Formula; Space group; System; Theory; Remark; Result
NiIn2; Fm-3m; neutral H interstitial, 24-atom cell; optB88-vdW; -; DOS within ~0.4 eV of EF 0.437 states/eV per atom
Lu4SeS3; Pm-3m; -; GGA-PBE; -; "DOS within ~0.4 eV of EF 0.413 states/eV per atom; Hill shear modulus 35.98 GPa; VRH Young's modulus 96.08 GPa; highest zone-center phonon frequency of the computed cell 263.5 cm-1; LuS–LuSe mixing energy (Fm-3m endmembers as reference) 22.09 meV per atom"
ordered PtGe0.5Si0.5; Pmc21; neutral point defect V_Pt (next to 4 Ge, 4 Pt and 2 Si), 32-atom host supercell; DFT-LDA; -; DOS within ~0.4 eV of EF 0.262 states/eV per atom
NbSnS4; -; point defect Al_Sn in a sheet, dopant: Al, 16.7%; GGA-PBEsol; doubtful; DOS within ~0.4 eV of EF 0.290 states/eV per atom
ordered Ge1.5Si1.5C; P3m1; -; r²SCAN; -; DOS within ~0.4 eV of EF 0.121 states/eV per atom
AuCu3-type YSn3; -; neutral point defect Y_Sn, 32-atom host supercell; revTPSS; -; DOS within ~0.4 eV of EF 0.550 states/eV per atom
WTaS2Se2; P-6m2; Ga substituting for Ta, 1 in 4; DFT-LDA; -; DOS within ~0.4 eV of EF 0.315 states/eV per atom
NbS; P-3m1; -; GGA-PBEsol; -; DOS within ~0.4 eV of EF 0.607 states/eV per atom
Sc3BIn; R-3m; point defect N_B, substituted fraction x = 1/7; r²SCAN; doubtful; DOS within ~0.4 eV of EF 0.599 states/eV per atom
TaMoSe4; -; point defect Cl_Se (next to 1 Mo and 2 Ta) in a sheet, substituted fraction x = 1/24; r²SCAN; -; DOS within ~0.4 eV of EF 0.408 states/eV per atom
TiTaSi4; Amm2; neutral point defect Ti_Si (site 3 of 4), 30-atom host supercell; GGA-PBEsol; -; DOS within ~0.4 eV of EF 0.422 states/eV per atom
ordered Sn1.5Ge0.5C; I-4m2; neutral point defect V_C, 30-atom host supercell; GGA-PBE; -; DOS within ~0.4 eV of EF 0.257 states/eV per atom